## Re$_8$Ca$_4$SrBa$_3$O$_{24}$ (Pmm2)
HSE06 results
formation energy per atom: -2.12 eV per atom

## Ta$_5$C$_3$ (C2/m)
r²SCAN results
formation energy per atom: -0.70 eV per atom

## RhLaSe (P2$_1$3)
r2SCAN+rVV10 results
formation energy per atom: -1.24 eV per atom

## InCo$_6$N$_3$ (Cmmm)
r²SCAN results
formation energy per atom: 0.12 eV per atom

## Ta$_2$ZrO$_7$ (C2/c)
r²SCAN results
formation energy per atom: -3.27 eV per atom

## SnMnS$_2$ (Pmn2$_1$)
r2SCAN+rVV10 results
formation energy per atom: -0.80 eV per atom

## WIn$_3$N$_5$ (P2$_1$)
r²SCAN results
formation energy per atom: -0.15 eV per atom

## NbMoMn3P5 (C2221)
r2SCAN+rVV10 results
formation energy per atom: -0.65 eV per atom

## BiCdLi (Pnma)
r2SCAN+D4 results
formation energy per atom: -0.30 eV per atom

## PdCu$_2$GeO$_5$ (Pmma)
r²SCAN results
formation energy per atom: -1.00 eV per atom

## In$_2$Pt$_3$As$_4$ (Pca2$_1$), NSP calculation
r2SCAN+rVV10 results
formation energy per atom: -0.50 eV per atom

## VBiBaO$_5$ (Cm)
r2SCAN+rVV10 results
formation energy per atom: -2.52 eV per atom

## GaAuGeO$_5$ (Pmma)
r²SCAN results
formation energy per atom: -1.33 eV per atom

## Al$_8$Pd$_2$NiCoFe$_4$ (I4/mmm)
r²SCAN results
formation energy per atom: -0.48 eV per atom

## SnAlPtIrHf$_2$Li$_2$ (Cc)
r²SCAN results
formation energy per atom: -0.89 eV per atom

## Fe$_2$ZrSi$_2$ (I4/mmm)
r²SCAN results
formation energy per atom: -0.56 eV per atom

## Sn$_2$MgSb$_2$ (R-3m)
r2SCAN+rVV10 results
formation energy per atom: -0.14 eV per atom

## Al$_2$OsFe$_5$ (Immm)
r²SCAN results
formation energy per atom: -0.17 eV per atom

## Ni2MoSe5 (P-6m2)
r2SCAN+rVV10 results
formation energy per atom: -0.43 eV per atom

## GaZrSi$_2$ (Pmma)
r²SCAN results
formation energy per atom: -0.47 eV per atom

## Nb$_{12}$Ta$_2$Na$_7$K$_7$O$_{28}$ (P-3)
r2SCAN+rVV10 results
formation energy per atom: -2.47 eV per atom

## CoSc$_2$Si$_2$ (C2/m)
r²SCAN results
formation energy per atom: -0.82 eV per atom

## TiGa$_2$O$_2$ (P2/m)
r²SCAN results
formation energy per atom: -1.93 eV per atom

## Fe7Al8 (C2/m)
r²SCAN results
formation energy per atom: -0.21 eV per atom

## Cs2RbNbSe4 (P212121)
HSEsol results
formation energy per atom: -1.29 eV per atom

## AlGaTe$_2$ (I-42d)
r2SCANh results
formation energy per atom: -0.31 eV per atom

## WMgLaNaO$_6$ (F-43m)
r²SCAN results
formation energy per atom: -2.84 eV per atom

## Al$_4$PtPd (P4/mmm)
r²SCAN results
formation energy per atom: -0.80 eV per atom

## NbSc$_2$LaS$_6$ (P2$_1$/c)
r2SCAN+rVV10 results
formation energy per atom: -2.05 eV per atom

## MoAl$_2$Te$_4$ (Cmcm)
r2SCAN+rVV10 results
formation energy per atom: -0.39 eV per atom

## AlPO$_4$ (aluminum orthophosphate) (P-6m2)
r²SCAN results
formation energy per atom: -2.13 eV per atom
lab value: AlPO4 (phase not stated): formation enthalpy = -1733.8 kJ/mol, or -2.9949 eV/atom (single crystal, 298 K)

## AlInNi$_2$O$_5$ (Pmma)
r2SCAN+U results
formation energy per atom: -1.99 eV per atom